Computed values

With r²SCAN+rVV10 with HSE06 band edges, we obtain for RbTbS2 (0001) grown on strontium titanate (110) (remark: 4f levels left out) a valence band offset ΔEv (positive if lower in SrTiO3) of 2.91 eV and a conduction band offset ΔEc (positive if lower in SrTiO3) of 2.70 eV.
With r²SCAN+rVV10 with HSE06 band edges, we obtain for barium zirconate (110) grown on magnesium heptaboride (010) a valence band offset ΔEv (positive if lower in MgB7) of -3.45 eV and a conduction band offset ΔEc (positive if lower in MgB7) of -0.925 eV.
With r²SCAN+rVV10 with HSE06 band edges, we obtain for InGaP2 (112) [zincblende (110)] grown on silicon (110), fit 2 a valence band offset ΔEv (positive if lower in Si) of -0.191 eV and a conduction band offset ΔEc (positive if lower in Si) of 0.474 eV.
With r²SCAN+rVV10 with HSE06 band edges, we obtain for I4/mmm Rb2HgO2(001) on Pm-3m CsPbBr3(110), fit 2 a valence band offset ΔEv (positive if lower in CsPbBr3) of 1.29 eV and a conduction band offset ΔEc (positive if lower in CsPbBr3) of 3.66 eV.
With r²SCAN+rVV10 with HSE06 band edges, we obtain for cesium chloride (110) grown on Ba3TiS5 (001), fit 2 a valence band offset ΔEv (positive if lower in Ba3TiS5) of -2.74 eV and a conduction band offset ΔEc (positive if lower in Ba3TiS5) of 1.64 eV.
With r²SCAN+rVV10 with HSE06 band edges, we obtain for Y3TaO7 (110) grown on t-ZrO2 (101) a valence band offset ΔEv (positive if lower in ZrO2) of 0.738 eV and a conduction band offset ΔEc (positive if lower in ZrO2) of 0.111 eV.
With r²SCAN+rVV10 with HSE06 band edges, we obtain for P63mc GaN(10-10) on R-3m ScAlCO(01-12) a valence band offset ΔEv (positive if lower in ScAlCO) of -2.32 eV and a conduction band offset ΔEc (positive if lower in ScAlCO) of -0.291 eV.
With r²SCAN+rVV10 with HSE06 band edges, we obtain for gallium(II) sulfide (0001) grown on NaInSe2 (01-12) a valence band offset ΔEv (positive if lower in NaInSe2) of 0.484 eV and a conduction band offset ΔEc (positive if lower in NaInSe2) of 0.980 eV.